Simulation summary

tetragonal ordered Ga0.5Al0.5Sb (P-4m2), As-for-Sb substitution, alloy with ordered site occupancies by HSE06 -> only stable charge state 0.00 e
InAl3As4 (P-43m), Gd on Al's site, an ordered alloy by DD-RSH-CAM -> only stable charge state 0.00 e
cubic Sc2O3 (Ia-3), Y on Sc's site, on the 24d site with 6 O neighbours at a mean 2.12 Å by HSE06 (remark: a further charge may be stable) -> only stable charge state 0.00 e
Aurivillius-phase strontium bismuth tantalate (Cmc2_1), Er-for-Bi substitution by HSE06 (remark: a further charge may be stable) -> only stable charge state 0.00 e
cubic ordered Mg0.125Zn0.875Se (F-43m), interstitial Ar, alloy with ordered site occupancies by DD-RSH-CAM (remark: a lower state may be missing; this method missed its lab check) -> only stable charge state 0.00 e
tetragonal ordered AlSb0.5As0.5 (P-4m2), Gd-for-Al substitution, alloy with ordered site occupancies by r²SCAN+rVV10 with HSE06 band edges -> only stable charge state 0.00 e
cubic ordered Ga0.25Al0.75P (P-43m), Er-for-Ga substitution, alloy with ordered site occupancies by DD-RSH-CAM -> only stable charge state 0.00 e
rhombohedral bismuth selenide (R-3m), Te-for-Se substitution, Wyckoff 6c, CN = 3 (Bi), d_avg = 2.85 Å by r²SCAN+rVV10 with HSE06 band edges (remark: this method missed its lab check) -> only stable charge state 0.00 e
Bi3SbTe6 (R-3m), interstitial Pd, an ordered alloy by DD-RSH-CAM (remark: a lower state may be missing; a further charge may be stable; this method missed its lab check) -> only stable charge state 0.00 e
cubic ordered AlSb0.75As0.25 (P-43m), P-for-Sb substitution, alloy with ordered site occupancies by HSE06 -> only stable charge state 0.00 e
cubic zinc telluride (ZnTe) (F-43m), interstitial Li by DD-RSH-CAM (remark: the carriers may be the host's own; a lower state may be missing; a further charge may be stable; this method missed its lab check) -> only stable charge state 1 e
zinc-blende BP (F-43m), Bi on P's site by r²SCAN with HSE06 band edges -> only stable charge state 0.00 e